Calculated properties

individual Mg atom on a free-standing 1H-MoTe<sub>2</sub> membrane with a single-atom Mo vacancy was studied in HSE06+rVV10 on r2SCAN+rVV10 geometries (remark: the same calculation in r2SCAN+rVV10 missed its lab check), where its binding energy at the most stable site, relative to the free atom (positive = bound) equals 3.62 eV, its saddle-point energy for permeation relative to the free atom equals -3.62 eV, its energy at the most stable site relative to an adatom on the pristine sheet equals -3.24 eV and its relative energy of the pass-through transition state (zero: adatom on pristine sheet) equals -3.24 eV.
The C_i-N_i defect pair in hexagonal Ru (elemental ruthenium) in P6<sub>3</sub>/mmc, no. 194 (supercell of 96 sites, d(C–N) = 2.57 Å, 3 host neighbors in common, CN(C–Ru) = 6, CN(N–Ru) = 6) was studied in RPBE on rescaled r2SCAN geometries (remark: not checked against measurements), where its binding energy of the complex (positive if association is favoured) equals -0.360 eV.
A pair of substitutional ruthenium (replacing copper) and interstitial carbon atoms in tetragonal CuAl<sub>2</sub> (copper dialuminide) in I4/mcm, no. 140 (θ-phase, 96 lattice sites per supercell, pair distance 3.92 Å, sharing 1 host neighbour, C sitting next to 4 Al atoms) was studied in RPBE on rescaled r2SCAN geometries (remark: not checked against measurements; may not be converged with the k-mesh), where its binding energy of the complex (positive if association is favoured) equals 0.073 eV.
A pair of substitutional copper atoms on the Ru sublattice of cubic RuAl (ruthenium monoaluminide) in Pm-3m, no. 221 (CsCl structure type, 108-site cell, separated by 5.19 Å (5.17 Å between the unrelaxed lattice sites), 1 common host neighbour(s)) was studied in PBEsol on rescaled r2SCAN geometries (remark: not checked against measurements), where its binding energy of the complex (positive if association is favoured) equals -0.006 eV.